{"compound": "TaNbFe2", "space_group": "Fm-3m", "method": "r2SCAN", "R(450 nm) [%]": 54, "R(550 nm) [%]": 53, "R(633 nm) [%]": 54, "R(650 nm) [%]": 55}
{"compound": "Sc2BiAs", "space_group": "P6_3/mmc", "method": "r2SCAN", "R(450 nm) [%]": 51, "R(550 nm) [%]": 45, "R(633 nm) [%]": 42, "R(650 nm) [%]": 42}
{"compound": "SrPd5Si3", "space_group": "Cmcm", "method": "r2SCAN", "R(450 nm) [%]": 51, "R(550 nm) [%]": 54, "R(633 nm) [%]": 59, "R(650 nm) [%]": 60}
{"compound": "Ca2PaRh2", "space_group": "C2/c", "method": "r2SCAN", "R(450 nm) [%]": 46, "R(550 nm) [%]": 43, "R(633 nm) [%]": 50, "R(650 nm) [%]": 51}
{"compound": "Mg6CrVO8", "space_group": "P4/mmm", "method": "r²SCAN+U", "R(450 nm) [%]": 8, "R(550 nm) [%]": 7, "R(633 nm) [%]": 6, "R(650 nm) [%]": 6}
{"compound": "Ni2AuZn8", "space_group": "C2/m", "method": "r2SCAN", "R(450 nm) [%]": 64, "R(550 nm) [%]": 64, "R(633 nm) [%]": 64, "R(650 nm) [%]": 65}
{"compound": "Fe3InSnS2", "space_group": "R-3m", "method": "r2SCAN", "R(450 nm) [%]": 41, "R(550 nm) [%]": 41, "R(633 nm) [%]": 45, "R(650 nm) [%]": 46}
{"compound": "Ga5Ge", "space_group": "Cmmm", "method": "r2SCAN", "R(450 nm) [%]": 91, "R(550 nm) [%]": 90, "R(633 nm) [%]": 89, "R(650 nm) [%]": 89}
{"compound": "CuHf2S4", "space_group": "Fd-3m", "method": "r2SCAN", "R(450 nm) [%]": 34, "R(550 nm) [%]": 35, "R(633 nm) [%]": 33, "R(650 nm) [%]": 30}
{"compound": "Sc2MgAg", "space_group": "P4/mmm", "method": "r2SCAN", "R(450 nm) [%]": 50, "R(550 nm) [%]": 51, "R(633 nm) [%]": 52, "R(650 nm) [%]": 53}
{"compound": "calcium digermanide", "space_group": "P-3m1", "method": "r2SCAN", "R(450 nm) [%]": 53, "R(550 nm) [%]": 47, "R(633 nm) [%]": 45, "R(650 nm) [%]": 45}
{"compound": "ScAlGe2", "space_group": "I4/mmm", "method": "r2SCAN", "R(450 nm) [%]": 62, "R(550 nm) [%]": 62, "R(633 nm) [%]": 60, "R(650 nm) [%]": 59}